Computed values

crystal, space group, case, method, electron affinity [eV]
orthorhombic indium(III) sulfide, #36, "atomically thin sheet, layer count 2", HSE06+D3, 4.65